First-principles data

SiGeN2O (P21, No. 4) was studied in r2SCAN+D3(BJ), where its relative permittivity εr (electronic contribution, averaged over directions) equals 3.484 and its direction-averaged n(0) equals 1.867.

Tl2ZrF6 (P-3m1) (+2% biaxial strain in the (0001) plane) was studied in r2SCAN, where its relative permittivity εr (electronic contribution, averaged over directions) equals 2.869, its direction-averaged n(0) equals 1.694 and its birefringence (ne − no) equals -0.038.

Within AM05, Rb2PdO2 (Immm) is found to have a relative permittivity εr (electronic contribution, averaged over directions) of 4.567 and a direction-averaged n(0) of 2.137.

Within PBEsol, NaAu2AlF6 (R-3, No. 148) (remark: doubtful) is found to have a relative permittivity εr (electronic contribution, averaged over directions) of 3.476 and a direction-averaged n(0) of 1.864.

Zn5Se3STe (Cm, No. 8) ((001) biaxial strain, ε∥ = +2%, ε⊥ = 0) was studied in PBEsol (remark: doubtful), where its relative permittivity εr (electronic contribution, averaged over directions) equals 7.701 and its direction-averaged n(0) equals 2.775.

Within PBEsol, Na2Hg2TeSe (C2/m) (remark: doubtful) is found to have a relative permittivity εr (electronic contribution, averaged over directions) of 8.383 and a direction-averaged n(0) of 2.895.

Within r2SCAN, La2SeSCl2 (Pmn21, No. 31) is found to have a relative permittivity εr (electronic contribution, averaged over directions) of 5.990 and a direction-averaged n(0) of 2.447.

As measured, unstrained B (beta-rhombohedral, R-3m) has an electronic permittivity of 8.4 (polycrystal, short-wavelength side of the 21 um absorption band). As measured, unstrained B (phase not stated) has a refractive index of 3.4. Within LDA, alpha-B (R-3m) (+2.25% uniaxial strain along [11-20]) is found to have a relative permittivity εr (electronic contribution, averaged over directions) of 9.228 and a direction-averaged n(0) of 3.038.

RbK2Cu3AsP (R3m) was studied in PBEsol (remark: doubtful), where its relative permittivity εr (electronic contribution, averaged over directions) equals 7.817 and its direction-averaged n(0) equals 2.796.

ZnIn2SeS3 (Cm, No. 8) was studied in r2SCAN+D3(BJ)-ATM, where its relative permittivity εr (electronic contribution, averaged over directions) equals 5.805 and its direction-averaged n(0) equals 2.409.

Within r2SCAN, LiAg3TiSe3S (R3m) is found to have a relative permittivity εr (electronic contribution, averaged over directions) of 5.826 and a direction-averaged n(0) of 2.414.

Bi2S2Se (Immm) was studied in r2SCAN+D4 (remark: doubtful), where its relative permittivity εr (electronic contribution, averaged over directions) equals 14.46 and its direction-averaged n(0) equals 3.803.

Within PBEsol, Na2HPS4 (Cm) is found to have a relative permittivity εr (electronic contribution, averaged over directions) of 3.849 and a direction-averaged n(0) of 1.962.

Within PBEsol, ZnTiN2 (P3m1, No. 156) is found to have a relative permittivity εr (electronic contribution, averaged over directions) of 12.26 and a direction-averaged n(0) of 3.501.

Lu3Y2GaN6 (P-6m2) was studied in PBEsol (remark: doubtful), where its relative permittivity εr (electronic contribution, averaged over directions) equals 7.561 and its direction-averaged n(0) equals 2.750.

Within EV93, MgGa2SnO6 (R3, No. 146) is found to have a relative permittivity εr (electronic contribution, averaged over directions) of 3.906, a direction-averaged n(0) of 1.976 and a birefringence (ne − no) of -0.030.

As measured, Ba3P2O8 (R-3m) has a refractive index of 1.645 (at 589 nm, greatest principal value). Ba3P2O8 (R-3m) was studied in HLE16, where its relative permittivity εr (electronic contribution, averaged over directions) equals 2.801, its direction-averaged n(0) equals 1.674 and its birefringence (ne − no) equals -0.004.

Within r2SCAN, Au2AlGaS4 (I-4, No. 82) (remark: doubtful) is found to have a relative permittivity εr (electronic contribution, averaged over directions) of 7.617 and a direction-averaged n(0) of 2.760.

Within PBEsol, Mg4SeO3 (Pm-3m) is found to have a relative permittivity εr (electronic contribution, averaged over directions) of 4.199, a direction-averaged n(0) of 2.049 and a birefringence (ne − no) of 0.000.

Within r2SCAN+D3(BJ)-ATM, Sr2TlTaO6 (Fm-3m, No. 225) is found to have a relative permittivity εr (electronic contribution, averaged over directions) of 4.458, a direction-averaged n(0) of 2.111 and a birefringence (ne − no) of 0.000.

CaMg2CdO4 (Cmmm, No. 65) (ε_biax = +1.5% in the (001) plane) was studied in PBEsol+D3(BJ), where its relative permittivity εr (electronic contribution, averaged over directions) equals 4.104 and its direction-averaged n(0) equals 2.026.

RbLiZnS2 (C2/c, No. 15) was studied in r2SCAN+D4, where its relative permittivity εr (electronic contribution, averaged over directions) equals 4.011 and its direction-averaged n(0) equals 2.003.

Within LDA, Rb2LiYF6 (Fm-3m) is found to have a relative permittivity εr (electronic contribution, averaged over directions) of 2.285, a direction-averaged n(0) of 1.512 and a birefringence (ne − no) of 0.000.

Within LDA, Rb2SiH6 (Fm-3m, No. 225) is found to have a relative permittivity εr (electronic contribution, averaged over directions) of 3.313, a direction-averaged n(0) of 1.820 and a birefringence (ne − no) of 0.000.

Within BLYP, YGaAl2N4 (Pmm2, No. 25) (ε_[010] = +3.6%, uniaxial) is found to have a relative permittivity εr (electronic contribution, averaged over directions) of 5.717 and a direction-averaged n(0) of 2.391.

Within r2SCAN+D3(BJ)-ATM, Sr2HfZrO6 (Cm, No. 8) is found to have a relative permittivity εr (electronic contribution, averaged over directions) of 3.704 and a direction-averaged n(0) of 1.925.

Cd3In3P3SeS2 (Cm, No. 8) was studied in r2SCAN+D3(BJ)-ATM (remark: doubtful), where its relative permittivity εr (electronic contribution, averaged over directions) equals 7.637 and its direction-averaged n(0) equals 2.764.

Within PBEsol, Sc2InAl2GaN6 (Pm, No. 6) is found to have a relative permittivity εr (electronic contribution, averaged over directions) of 8.139 and a direction-averaged n(0) of 2.853.

Within PBEsol, Mg2Zn2STe3 (Pmm2, No. 25) (+3% strain along [100], no Poisson relaxation) (remark: doubtful) is found to have a relative permittivity εr (electronic contribution, averaged over directions) of 6.896 and a direction-averaged n(0) of 2.626.

ZnCdSi2Ge2O10 (C2) was studied in r2SCAN+D3(BJ), where its relative permittivity εr (electronic contribution, averaged over directions) equals 3.495 and its direction-averaged n(0) equals 1.869.

Within PBEsol, Rb2ZrClI4Br (I4mm, No. 107) is found to have a relative permittivity εr (electronic contribution, averaged over directions) of 4.231 and a direction-averaged n(0) of 2.057.

Within AK13, Cd2SnGeN4 (I-4, No. 82) (in the Zn2SnGeN4 lattice) is found to have a relative permittivity εr (electronic contribution, averaged over directions) of 5.877 and a direction-averaged n(0) of 2.424.